DFT results

1. B1 magnesium telluride: DFT-r2SCAN shear modulus 34 GPa, Young's modulus 83 GPa